First-principles data

Crystal	System	Theory	Remark	Mean Cl-Al ICOHP (added Cl bonded to 1 Al) [eV]	Mean Cl-Al bond order ICOBI (added Cl bonded to 1 Al)
initially bare AlN(10-10), after adsorbing 2.2 HCl per nm²	0.93 nm² cell	r2SCAN+rVV10	from a provisional projection	-7.10	0.81